First-principles data

PbCdTe₂ (space group R-3m), neutral native Pb interstitial, 28-atom simulation cell, with respect to the elemental phases by optB86b-vdW (remark: doubtful: it includes the strain energy of another functional's geometry) => energy of formation 1.03 eV
ordered GaSe₀.₈₇₅S₀.₁₂₅ (space group P3m1), neutral Se vacancy (site 4 of 7), 48-atom simulation cell, with respect to the elemental phases by PBE+D3(BJ) => energy of formation 2.77 eV
InGaAlSb₃ (space group P3m1), neutral F in an interstitial position, 24-atom simulation cell, with respect to the elemental phases by PBE+D3 (remark: doubtful: it includes the strain energy of another functional's geometry) => energy of formation -2.59 eV
PtTe (space group R-3m), neutral Te vacancy, 28-atom cell, Pt-rich by r2SCAN+rVV10 (remark: doubtful: it includes the strain energy of another functional's geometry) => energy of formation 1.72 eV
ScInN2 (space group P-6m2), neutral In interstitial, 32-atom cell, from the pure elements by DFT-LDA (remark: doubtful: it includes the strain energy of another functional's geometry) => energy of formation 6.48 eV
smithsonite (ZnCO3) (space group R-3c), neutral Zn vacancy, 40-atom cell, from the pure elements by DFT (PBEsol) => energy of formation 5.39 eV
carborundum (space group I4/mmm), neutral C vacancy, +2% biaxial (001) strain, 32-atom supercell, Si-rich conditions by SevenNet-l3i5 (machine-learned potential) => energy of formation 0.52 eV
ordered Sb₂S₁.₅Se₁.₅ (space group Pm), neutral S vacancy (site 2 of 6), 40-atom simulation cell, with respect to the elemental phases by DFT-LDA (remark: doubtful) => energy of formation 1.73 eV
Hf3TiS4Se4 (space group P3m1), neutral S-on-Se antisite (site 1 of 4), 48-atom cell, from the pure elements by DFT (PBEsol) (remark: doubtful: it includes the strain energy of another functional's geometry) => energy of formation -0.44 eV
In2AlPAs2 (space group Cm), neutral As vacancy (next to 1 Al and 3 In), 36-atom cell, from the pure elements by r2SCAN meta-GGA (remark: doubtful: it includes the strain energy of another functional's geometry) => energy of formation 3.34 eV
Ta₂NbC₃ (space group P-3m1), neutral C vacancy (next to 3 Nb and 3 Ta), 24-atom simulation cell, with respect to the elemental phases by DFT (PBE) (remark: doubtful: it includes the strain energy of another functional's geometry) => energy of formation 0.57 eV
Ba₂ScTaO₆ (space group P4/mmm), neutral antisite Sc on the Ba sublattice, 30-atom simulation cell, with respect to the elemental phases by DFT (PBEsol) (remark: doubtful) => energy of formation 0.68 eV